First-principles data

A surface Co atom (bonded to 9 Co, and to O of the adsorbate; 0.2 Å above the adsorbate-free surface's top heavy atom) beside intact adsorbed EtOH on bare (0001)-oriented cobalt surface (surface coverage 1.19 nm⁻²) was studied in r2SCAN+rVV10, where its minimum Co–Co bond length equals 2.48 Å, its max. Co-Co bond distance equals 2.50 Å and its distance from surface Co to the bonded O atom of the adsorbate equals 2.12 Å.